{"compound": "monoclinic hafnium(IV) oxide", "space_group": "No. 14", "system": "Nb–F defect pair (Nb_{Hf}–F_{i}), charge -1, spin 1/2, about C1 symmetry", "method": "HSE", "total fluorine spin population [electrons]": 0.01, "total hafnium spin population [electrons]": 0.02, "total niobium spin population [electrons]": 0.80, "total oxygen spin population [electrons]": 0.17}
{"compound": "monoclinic zirconium(IV) oxide", "space_group": "No. 14", "system": "F–Nb defect pair (F_{O}–Nb_{Zr}), charge 0, spin 1, on the O site with 3 Zr at a mean 2.09 Å, about C1 symmetry", "method": "DD-PBE0 on HSE06 geometries", "total fluorine spin population [electrons]": 0.06, "total niobium spin population [electrons]": 1.48, "total oxygen spin population [electrons]": 0.36, "total zirconium spin population [electrons]": 0.10}
{"compound": "HfSiO4", "space_group": "I41/amd", "system": "F on O's site next to Y on Hf's site, charge -1, spin 1/2, about Cs symmetry", "method": "r²SCAN on HSE06 geometries", "remark": "this charge is never the stable one", "total fluorine spin population [electrons]": 0.00, "total hafnium spin population [electrons]": 0.07, "total oxygen spin population [electrons]": 0.41, "total silicon spin population [electrons]": 0.53, "total yttrium spin population [electrons]": 0.00}